Simulation summary

BaMg2P2 (I4/mmm), neutral Ba vacancy, 45-atom cell, from the pure elements / DFT-HSE06 (remark: doubtful: it includes the strain energy of another functional's geometry) / formation energy E_f: 5.27 eV
MgLaNi2Si2 (P-3m1) / DFT-HSE06 (remark: doubtful: it includes the strain energy of another functional's geometry) / enthalpy of formation: -0.65 eV per atom
InAl2PSb2 (P3m1) / DFT-HSE06 / calculated lowest direct bandgap: 0.347 eV
Hg2Zn5Se2Te5 (P1), Hg_i^× center, 28-atom simulation cell, with respect to the elemental phases / MACE-MPA-0 (machine-learned potential) / formation energy E_f: 1.60 eV
ZrTiGe2O8 (Cm), neutral Ti-on-Ge antisite (5-fold site), 36-atom cell, from the pure elements / DFT-HSE06 (remark: doubtful: it includes the strain energy of another functional's geometry) / formation energy E_f: -5.11 eV
Y2ZnSn (P21/m), (001) slab, 7.9 Å thick film / DFT-PBEsol / D(E) averaged from about 0.2 eV below to about 0.2 eV above EF: 1.245 states/eV per atom
MgAg6Al (P4/mmm), Va_Ag^× center (site 1 of 2), 32-atom simulation cell / DFT (LDA) / D(E) averaged from about 0.4 eV below to about 0.4 eV above EF: 0.298 states/eV per atom
HfPdSi (P21/m), (010) slab, 3.9 Å thick film / rev-vdW-DF2 (remark: doubtful: it includes the strain energy of another functional's geometry) / surface energy per unit area: 2.33 J/m²